Calculated properties

| Crystal | Symmetry | Theory | Pd-site bond length averaged over the 10 nearest neighbours [Å] |
|---|---|---|---|
| Pd4SiGe3 | #6 | DFT (PBE) | 2.748 |
| PdNi3Si4 | Pm | DFT (PBE) | 2.593 |
| Pd4GeSi3 | #6 | DFT (PBEsol) | 2.667 |